DFT results

Q: What does HSE06 give for V_O + S near the interface of a-SiO<sub>2</sub> on a-InGaZnO<sub>4</sub> (at a depth of 0.8 Å in amorphous InGaZnO<sub>4</sub> from interface 1) (remark: one site in one model; a metastable level; the glass itself may hold the carrier; includes a wider rearrangement of the stack; an unsure charge correction; this method missed its lab check)?
A: The transition level above valence band of amorphous InGaZnO4 (+4/+3) is 1.88 eV.